DFT results

hydrogenated amorphous silicon, with 10% H (modelled as H12Si108), reaction Si-Si + HBr → Si-Br + H-Si of one molecule with one Si-Si bond, at one 2.43 Å bond picked for a low transition state, with the attacked Si bonded to 4 Si, and the leaving Si to 4 Si at angles of 94°, 104° and 126° to the bond, with the molecule beside it, before it reacts / r²SCAN+rVV10 (remark: a learned potential made the glass) / QTAIM charge of the attacked Si center -0.02 e / leaving Si Bader charge -0.09 e / Bader charge on the Br atom of the molecule -0.16 e / Bader charge of the transferred hydrogen 0.14 e
Si30B8O72 model of borosilicate glass with four B for every 15 Si, reaction Si-O + NH3 → Si-NH2 + H-O of one molecule with one Si-O bond, at one 1.63 Å bond picked for a low transition state and for a low product, with the attacked Si bonded to 4 O, and the leaving O to 1 B and 1 Si at an angle of 137° to the bond, in the product / r²SCAN+rVV10 (remark: the glass is a bond-switching model) / QTAIM charge of the attacked Si center 3.23 e / leaving O Bader charge -1.48 e / Bader charge on the N atom of the molecule -1.63 e / Bader charge of the transferred hydrogen 0.65 e
silicon-rich hydrogenated amorphous silicon nitride (SiN:H) with 13% H (modelled as Si52N56H16), reaction Si-H + H2 → Si-H + H2 of one molecule with one Si-H bond, at one 1.48 Å bond picked for a low product, with the attacked Si bonded to 2 H and 2 N, and the leaving H to 1 Si, in the product / r²SCAN+rVV10 (remark: the glass is a bond-switching model) / QTAIM charge of the attacked Si center 2.90 e / Bader charge q of the attacking H from the incoming molecule -0.68 e
amorphous SiO2 of ordinary density, built by bond switching, reaction Si-O + HCl → Si-Cl + H-O of one molecule with one Si-O bond, at one 1.62 Å bond picked as typical, with the attacked Si bonded to 4 O, and the leaving O to 2 Si at an angle of 127° to the bond, in the product / r²SCAN+rVV10 (remark: the glass is a bond-switching model) / QTAIM charge of the attacked Si center 3.20 e / leaving O Bader charge -1.45 e / Bader charge on the Cl atom of the molecule -0.77 e / Bader charge of the transferred hydrogen 0.65 e
porous organosilicate glass (SiCOH) with two methyl groups to three Si (modelled as Si27C18O45H54), reaction Si-CH3 + CH3OH → Si-OCH3 + CH4 of one molecule with one Si-CH3 bond, at one 1.84 Å bond picked for a low transition state, with the attacked Si bonded to 3 O and 1 C, and the leaving C to 3 H and 1 Si at angles of 111°, 111° and 112° to the bond, before the molecule comes / r²SCAN+rVV10 (remark: the glass is a bond-switching model) / QTAIM charge of the attacked Si center 3.16 e / leaving C Bader charge -0.78 e
hydrogenated amorphous silicon-carbon alloy (a-SiC:H) with 42 at.% H (model composition Si40C44H60), reaction Si-CH3 + H2S → Si-SH + CH4 of one molecule with one Si-CH3 bond, at one 1.85 Å bond picked for a low transition state, with the attacked Si bonded to 4 C, and the leaving C to 3 H and 1 Si at angles of 105°, 111° and 116° to the bond, with the molecule beside it, before it reacts / r²SCAN+rVV10 (remark: the glass is a bond-switching model) / QTAIM charge of the attacked Si center 2.77 e / leaving C Bader charge -0.77 e / Bader charge on the S atom of the molecule 0.04 e / Bader charge of the transferred hydrogen -0.02 e
amorphous SiOCN with 11% H (modelled as Si40O40N18C10H14), reaction Si-C + HBr → Si-Br + H-C of one molecule with one Si-C bond, at one 2.03 Å bond picked for a low transition state, with the attacked Si bonded to 1 O, 1 N and 2 C, and the leaving C to 4 Si at angles of 99°, 115° and 116° to the bond, before the molecule comes / r²SCAN+rVV10 (remark: the glass is a bond-switching model) / QTAIM charge of the attacked Si center 2.93 e / leaving C Bader charge -2.69 e